Computed values

GeSi2S6 (C2/c, No. 15) by HSE06 hybrid DFT => calculated smallest direct gap 2.80 eV
MoSn2O6 (P42/mnm, No. 136) by HSE06 hybrid DFT => calculated smallest direct gap 1.91 eV, calculated density 6.71 g/cc